DFT results

Compound & Symmetry & Case & Functional & Result \\
\hline
GaB$_{2}$As$_{2}$Sb & Imm2 & ε$_{biax}$ = +1% in the (100) plane & r2SCAN & lattice constant a 3.609 Å; lattice constant b 11.31 Å; lattice constant c 5.313 Å; density 5.555 g/cm³; mean distance to the nearest neighbour 2.194 Å; shortest distance from B to its first shell of neighbours 2.100 Å \\
Rh$_{3}$Li$_{2}$ & R$\bar{3}$m & - & r2SCAN & volume 14.2 Å³/atom \\
Sn$_{3}$Ge & I$\bar{4}$2d & - & PBEsol & formation energy 0.03 eV/atom \\
In$_{6}$S$_{4}$Se$_{2}$Te$_{3}$ & Cm & - & rev-vdW-DF2 & formation energy -0.44 eV/atom \\